Simulation summary

According to HSE06, PtAgNaBr$_6$ in #149 (remark: doubtful: two programs disagree under PBEsol) has a theoretical density of 4.844 g/cm³.
At the PET-OMAD-S (machine-learned potential) level, pyrite-type nickel disulfide shows a longitudinal sound speed in the polycrystalline material of 5.921 km s⁻¹, a polycrystalline transverse sound velocity of 3.065 km s⁻¹ and an elastic Debye temperature θ$_D$ of 423.7 K.
According to r2SCAN+SOC, InHg$_2$AgSe$_3$S in #8 has an E$_{form}$ of -0.41 eV atom⁻¹.
According to HSE06+D3(BJ), triclinic Si2Sb2TeSe5 in P1, no. 1 (under 2 GPa pressure) has a V/N of 24.4 A^3/atom.
According to PBEsol, La3YSc4S12 in Pm has an E$_{form}$ of -2.13 eV atom⁻¹.
According to r2SCAN+SOC, AlRu$_3$Nb$_2$ in #65 has a V/N of 15.0 A^3/atom.
At the r2SCAN+SOC level, Rh$_3$Pt in #25 shows a density of states N(E) averaged over approximately E$_F$ ± 0.2 eV of 1.765 states/eV per atom and an average band velocity magnitude at E$_F$ of 2.981 10⁵ m/s.
At the PBEsol on HSE06 bands+SOC level, Al$_2$InNP$_2$ in #119 (-4.5% uniaxial strain along [001]) shows a μ$_n$ (directional avg., T = 300 K) of 1530 cm2/V·s, an electron mobility parallel to the applied stress at 300 K of 1982 cm2/V·s, a mean electron mobility transverse to the applied stress at 300 K of 1304 cm2/V·s, a one-third of the trace of the hole mobility tensor at 300 K of 140.9 cm2/V·s, a μ$_p$ (∥ stress, 300 K) of 89.92 cm2/V·s and a 300 K mobility of holes averaged over directions perpendicular to the stress of 166.4 cm2/V·s.
At the r²SCAN level, InSbV$_2$O$_8$ in #3 (remark: doubtful) shows a harmonic mean of the directional hole effective masses of 1.597 m0.
According to r²SCAN, manganese metasilicate (MnSiO$_3$) in #51 (remark: not the ground state) has a total magnetic moment per atom of 1.00 μ_B/atom.
According to AM05, MnNi5P in P4/mmm has a density of states N(E) averaged over approximately E$_F$ ± 0.2 eV of 0.422 states/eV per atom, a spin polarization ratio near the Fermi energy of 61.12 % and a largest on-site spin moment of 3.290 μ_B.
At the r²SCAN level, SnCdPb$_2$Te$_4$ in #160 (+2% uniaxial strain along [0001]) shows a unit-cell parameter a of 4.497 Å, a cell length c of 44.93 Å, a theoretical density of 7.319 g/cm³, a mean NN distance of 3.123 Å, a shortest Pb–neighbor distance in the first coordination shell of 3.181 Å and a longest Pb–X distance (X = first-shell neighbor) of 3.356 Å.
At the r²SCAN level, ordered In$_{0.25}$Ga$_{0.25}$Al$_{0.5}$N in #121 (+2.4% biaxial strain in the (001) plane) shows a strain perpendicular to the (001) plane of -2.953 %.
At the WC level, ordered Ta$_{0.5}$Nb$_{0.5}$W$_{0.5}$Mo$_{0.5}$ in #139 (remark: doubtful: it includes the strain energy of another functional's geometry) shows a ΔH$_{mix}$ relative to Ta$_2$WMo (P4/mmm) and Nb$_2$WMo (P4/mmm) of -0.585 meV/atom.
At the rev-vdW-DF2 level, Fe3N2 in I4/mmm (+1.5% uniaxial strain along [100]) (remark: not the ground state) shows a total magnetic moment per atom of 0.00 μ_B/atom.
At the PBEsol level, ordered Mg$_{0.5}$Cd$_{0.5}$SiAs$_2$ in #82 (-2.4% uniaxial strain along [110]) shows an energy difference ΔE with respect to the unstrained lattice of 3.287 meV/atom and a σ (uniaxial, tension positive) of -1.885 GPa.
According to PBEsol, AlAuNb in #194 has a V/N of 16.4 A^3/atom.
At the rSCAN level, Ca2CuN2 in I4/mmm shows a density of states N(E) averaged over approximately E$_F$ ± 0.2 eV of 0.679 states/eV per atom.
At the HSE03 level, Cu$_4$MgP$_2$ in #136 (-2.4% biaxial strain in the (001) plane) shows a calculated E$_{gap}$ of 0.00 eV.
At the HSE06 level, GaLa$_2$Si$_3$ in #25 shows a V/N of 21.9 A^3/atom.
According to PBEsol, ordered Ti$_{0.5}$Zr$_{1.5}$NbN$_3$ in #187 has a lowest zone-center optical phonon frequency (negative if imaginary) of 76.02 cm^-1, a basal-plane ρ$_e$-ph at 300 K of 69.13 uOhm cm, a phonon-limited resistivity along the c axis at 300 K of 22.12 uOhm cm, an EPC constant λ of 0.499 and an electronic MFP λ$_e$ (T = 300 K) of 3.910 nm.
According to HSE06, calcium peroxide (CaO$_2$) in #71 (-2.25% biaxial strain in the (100) plane, other dimensions held) has a calculated direct band gap of 4.675 eV.
At the HISS level, RhPdZnAl in P4mm shows a lowest zone-center optical phonon frequency (negative if imaginary) of 126.0 cm^-1.
According to MACE-MPA-0 (machine-learned potential), ordered SnSi$_{1.5}$Ge$_{0.5}$C$_2$ in #119 has an E$_{form}$ of 0.34 eV atom⁻¹.